Simulation summary

| Crystal | Space group | Case | Theory | Result |
|---|---|---|---|---|
| Cu3Ge | P-6m2 | -0.75% biaxial strain in the (0001) plane | DFT (PBEsol) | volume 12.7 Å³ per atom |
| SnMnS₃ | R3, no. 146 | - | DFT (PBE) | density 4.246 g/cm³; mean distance to the nearest neighbour 2.424 Å; lattice constant a 6.425 Å; lattice constant c 17.71 Å; mean distance from the S site to its 4 nearest neighbours 2.555 Å |